* reconstructed clean β-Ga2O3(010) surface after adsorption of 10.2 H/nm², 1.37 nm² slab cell: r2SCAN+rVV10 (remark: a rebuilt layer, which a real surface needn't reach) mean Bader charge (added H bonded to 1 Ga) -0.37 e, mean H-Ga bond length (added H bonded to 1 Ga) 1.543 Å
* initially bare monoclinic ZrO2(-111), after replacing 6.8 O per nm² by 2 Cl each, 1.33 nm² cell: r2SCAN+rVV10 (remark: a rebuilt layer, which a real surface needn't reach) mean Bader charge (added Cl bonded to 2 Zr) -0.66 e, mean Cl-Zr bond length (added Cl bonded to 2 Zr) 2.593 Å
* clean (100) surface of MgO following HF adsorption to a coverage of 2.8 molecules/nm², 1.41 nm² slab cell: r2SCAN+rVV10 (remark: a rebuilt layer, which a real surface needn't reach) mean Bader charge (added H bonded to 1 O) 0.61 e, mean H-O bond length (added H bonded to 1 O) 0.976 Å
* initially bare amorphous InGaZnO4, after adsorbing 6.0 HBr per nm², 1.16 nm² cell: r2SCAN+rVV10 (remark: a rebuilt layer, which a real surface needn't reach; one patch of a glass that a learned potential made) mean Bader charge (added Br bonded to 1 Ga) -0.52 e, mean Br-Ga bond length (added Br bonded to 1 Ga) 2.304 Å
* F-substituted hydroxylated α-Al2O3(0001), initially 15.3 bridging OH per nm², with 0.7 per nm² of them replaced by F, 1.37 nm² slab cell: r2SCAN+rVV10 mean Bader charge (added F bonded to 2 Al) -0.91 e, mean F-Al bond length (added F bonded to 2 Al) 1.848 Å
* 4H-SiC(0001), with one H on each top Si atom, after adsorbing 4.1 HF per nm², 0.98 nm² slab cell: r2SCAN+rVV10 (remark: a rebuilt layer, which a real surface needn't reach; on the hexagonally stacked one of this polytype's two terraces) mean Bader charge (added H bonded to 1 Si) -0.70 e, mean H-Si bond length (added H bonded to 1 Si) 1.480 Å
* initially bare bixbyite Y2O3(111) surface at an adsorbed HF coverage of 4.6 nm⁻², 1.94 nm² slab cell: r2SCAN+rVV10 (remark: a rebuilt layer, which a real surface needn't reach) mean Bader charge (added F bonded to 3 Y) -0.85 e, mean F-Y bond length (added F bonded to 3 Y) 2.404 Å
* initially clean (110) surface of RuO2 after 3.4 O per nm² have each been replaced by 2 Cl, 1.18 nm² slab cell: r2SCAN+rVV10 (remark: its electronic state is in doubt) mean Bader charge (added Cl bonded to 2 Ru) -0.41 e, mean Cl-Ru bond length (added Cl bonded to 2 Ru) 2.366 Å
* rearranged form of bare β-Si3N4(0001), after replacing 2 N by 3 O at 5.3 places per nm², 1.50 nm² slab cell: r2SCAN+rVV10 (remark: a rebuilt layer, which a real surface needn't reach; the slab may be too thin) mean Bader charge (added O bonded to 2 Si) -1.67 e, mean O-Si bond length (added O bonded to 2 Si) 1.633 Å
* initially bare bixbyite In2O3(111), after replacing 1.7 O per nm² by S, 1.78 nm² slab cell: r2SCAN+rVV10 mean Bader charge (added S bonded to 3 In) -0.91 e, mean S-In bond length (added S bonded to 3 In) 2.536 Å
* O-adsorbed Pt(111) (θ = 22.5 O/nm², initially adsorbate-free surface), 0.80 nm² slab cell: r2SCAN+rVV10 (remark: a rebuilt layer, which a real surface needn't reach; r2SCAN+rVV10's magnetism here may be an artefact) mean Bader charge (added O bonded to 3 Pt) -0.78 e, mean O-Pt bond length (added O bonded to 3 Pt) 2.055 Å
* HF-adsorbed Si(100) (θ = 3.4 HF/nm², clean starting surface: p(2×2), buckled dimers), 1.18 nm² slab cell: r2SCAN+rVV10 mean Bader charge (added F bonded to 1 Si) -0.88 e, mean F-Si bond length (added F bonded to 1 Si) 1.609 Å
* hydroxylated anatase TiO2(001) with 4.7 terminal OH/nm² after adsorption of 1.6 HCl/nm², 1.28 nm² slab cell: r2SCAN+rVV10 mean Bader charge (added H bonded to 1 O) 0.62 e, mean H-O bond length (added H bonded to 1 O) 0.974 Å
* initially clean, siloxane-terminated α-quartz SiO2(0001) surface after adsorption of 1.4 HF molecules per nm², 1.44 nm² slab cell: r2SCAN+rVV10 (remark: a rebuilt layer, which a real surface needn't reach) mean Bader charge (added H bonded to 1 O) 0.64 e, mean H-O bond length (added H bonded to 1 O) 0.972 Å
* initially bare AlN(10-10), after adsorbing 4.3 HCl per nm², 0.93 nm² cell: r2SCAN+rVV10 mean Bader charge (added H bonded to 1 N) 0.41 e, mean H-N bond length (added H bonded to 1 N) 1.026 Å
* amorphous HfO2 with 6.7 × 10¹⁴ OH cm⁻² originally, after conversion of 0.8 × 10¹⁴ cm⁻² of them to Br, 1.20 nm² slab cell: r2SCAN+rVV10 (remark: one patch of a glass that a learned potential made) mean Bader charge (added Br bonded to 1 Hf) -0.71 e, mean Br-Hf bond length (added Br bonded to 1 Hf) 2.687 Å
* O-adsorbed Cu(100) (θ = 3.9 O/nm², initially adsorbate-free surface), 1.01 nm² slab cell: r2SCAN+rVV10 mean Bader charge (added O bonded to 4 Cu) -1.07 e, mean O-Cu bond length (added O bonded to 4 Cu) 1.960 Å
* initially clean wurtzite ZnO(10-10) surface after adsorption of 8.9 HCl molecules per nm², 1.34 nm² slab cell: r2SCAN+rVV10 (remark: a rebuilt layer, which a real surface needn't reach) mean Bader charge (added H bonded to 1 O) 0.61 e, mean H-O bond length (added H bonded to 1 O) 0.976 Å
* initially bare GaN(10-10), after adsorbing 6.1 HCl per nm², 0.99 nm² cell: r2SCAN+rVV10 mean Bader charge (added H bonded to 1 N) 0.42 e, mean H-N bond length (added H bonded to 1 N) 1.026 Å
* N-adsorbed Ru(0001) (θ = 7.9 N/nm², initially adsorbate-free surface), 0.76 nm² slab cell: r2SCAN+rVV10 mean Bader charge (added N bonded to 3 Ru, in an hcp hollow) -0.82 e, mean N-Ru bond length (added N bonded to 3 Ru, in an hcp hollow) 1.919 Å
* H-capped Si0.5Ge0.5(100)-(2×1) (one H per dimer atom) after uptake of 3.3 HF per nm², 1.23 nm² slab cell: r2SCAN+rVV10 (remark: a rebuilt layer, which a real surface needn't reach; one random arrangement of the alloy) mean Bader charge (added H bonded to 1 Ge) -0.31 e, mean H-Ge bond length (added H bonded to 1 Ge) 1.534 Å
* HBr-adsorbed Ge(100) (θ = 6.3 HBr/nm², clean starting surface: p(2×2), buckled dimers), 1.28 nm² slab cell: r2SCAN+rVV10 (remark: a rebuilt layer, which a real surface needn't reach) mean Bader charge (added H bonded to 1 Ge) -0.27 e, mean H-Ge bond length (added H bonded to 1 Ge) 1.522 Å
* H-adsorbed Ir(111) (θ = 11.8 H/nm², initially adsorbate-free surface), 0.76 nm² slab cell: r2SCAN+rVV10 mean Bader charge (added H bonded to 1 Ir) -0.05 e, mean H-Ir bond length (added H bonded to 1 Ir) 1.582 Å
* initially unpassivated cubic TaN(100) with chlorine adsorbed to an areal density of 20.8 atoms/nm², 0.77 nm² slab cell: r2SCAN+rVV10 (remark: a rebuilt layer, which a real surface needn't reach; r2SCAN+rVV10's magnetism here may be an artefact; the slab may be too thin; the starting surface has a lower form) mean Bader charge (added Cl bonded to 2 Ta, with at least one of those over 0.6 Å above it) -0.66 e, mean Cl-Ta bond length (added Cl bonded to 2 Ta, with at least one of those over 0.6 Å above it) 2.487 Å
* initially bare Pd(111), after adsorbing 22.9 H per nm², 0.79 nm² cell: r2SCAN+rVV10 (remark: its electronic state is in doubt; r2SCAN+rVV10's magnetism here may be an artefact) mean Bader charge (added H bonded to 3 Pd, in an fcc hollow) -0.08 e, mean H-Pd bond length (added H bonded to 3 Pd, in an fcc hollow) 1.793 Å
* a rearranged form of amorphous Ta2O5 with OH, after adsorbing 0.8 HF per nm², 1.27 nm² cell: r2SCAN+rVV10 (remark: one patch of a glass that a learned potential made) mean Bader charge (added H bonded to 1 O) 0.63 e, mean H-O bond length (added H bonded to 1 O) 0.967 Å
* hydroxylated rutile SnO2(110), with 4.7 terminal OH and 4.7 bridging OH per nm², after adsorbing 1.6 HCl per nm², 1.29 nm² slab cell: r2SCAN+rVV10 (remark: sensitive to the slab's thickness) mean Bader charge (added H bonded to 1 O) 0.66 e, mean H-O bond length (added H bonded to 1 O) 1.050 Å